DFT results

At the r2SCAN+D3(BJ) level, Al2Sr3As4 (space group No. 15) (at a pressure of 1.5 GPa) shows a static permittivity of 14.4.

According to r2SCAN, Fr3Cs3H2F4 (space group C2/m) has a static permittivity of 9.2.

At the r2SCAN level, Ba3BrCl5 (space group No. 38) shows a static permittivity of 11.5.

At the r2SCAN+D3(BJ)-ATM level, NaHCl2 (space group No. 58) shows a static permittivity of 9.8.

According to r2SCAN+D3(BJ)-ATM, Li4OI2 (space group No. 139) has a static permittivity of 10.3.

According to PBEsol, ScRbTe2 (space group No. 166) (remark: doubtful) has a static permittivity of 16.2.

According to PBEsol, ZnMg3Se4 (space group No. 166) (remark: doubtful) has a static permittivity of 26.1.

According to r2SCAN+D3(BJ)-ATM, 2H-CuYO2 (-0.8% uniaxial strain parallel to [0001]) has a static permittivity of 10.2.

According to PBEsol, Zn6S2Te3Se (space group No. 1) (remark: doubtful) has a static permittivity of 10.9.

At the PBEsol level, Hg3MgS4 (space group No. 12) (remark: doubtful) shows a static permittivity of 30.1.

At the r2SCAN level, cesium hexachloroantimonate(V) (CsSbCl6) (space group No. 148) (+1.2% biaxial strain parallel to (0001)) shows a static permittivity of 5.8.

At the PBEsol level, barium hexafluoroplumbate(IV) (BaPbF6) (space group No. 166) shows a static permittivity of 12.0.

According to r2SCAN, Sn2PbSrO6 (space group No. 146) has a static permittivity of 13.5.

According to PBEsol, Cd4BeSSe4 (space group No. 160) (remark: doubtful) has a static permittivity of 10.9.

According to r2SCAN, β-antimony(III,V) oxide (space group No. 15) has a static permittivity of 19.5. Experimentally, SbO2 (Pna21) has a static permittivity of 10.1 (at about 2 MHz).

At the r2SCAN level, B4NAs2Sb (space group I-42m) (at 0.5 GPa) shows a static permittivity of 11.4.